Computed values

r²SCAN run on Ba2CaOsN4 in Pmmn finished: mean net atomic charge of Ba from Bader analysis = 1.35 e, mean net atomic charge of Ca from Bader analysis = 1.44 e, mean net atomic charge of Os from Bader analysis = 1.59 e, mean net atomic charge of N from Bader analysis = -1.43 e
r²SCAN run on tetragonal Mg₂Rh₅SiB₂ in P4/mbm, no. 127 finished: bare intraband plasma frequency ħω_p = 2.99 eV, smallest principal Drude plasma energy ħω_p = 2.64 eV, lowest plasmon energy = 20.75 eV, absorptance averaged over the solar spectrum in the opaque limit = 48 %, light transmittance τ_v of a 10 nm layer = 28 %, hyperbolic spectral bandwidth Δ(ħω) = 0.00 eV
r2SCAN+U run on calcite-type VBO₃ finished: unsigned quadrupole coupling constant (QCC) of B = 2.81 MHz, max. NQR freq. (B) = 1.41 MHz, principal component of the electric field gradient at the oxygen site = -6.57 ×10²¹ V/m², EFG asymmetry parameter η at the O site = 0.51, unsigned quadrupole coupling constant (QCC) of O = 4.07 MHz, max. NQR freq. (O) = 1.17 MHz
r²SCAN run on LaAg2Sn in P63/mmc finished: imaginary part of the interband dielectric function at 0.5 eV = 45, imaginary part of the interband dielectric function at 0.75 eV = 32, imaginary part of the interband dielectric function at 1 eV = 23, imaginary part of the interband dielectric function at 1.25 eV = 12, imaginary part of the interband dielectric function at 1.5 eV = 13, imaginary part of the interband dielectric function at 2 eV = 18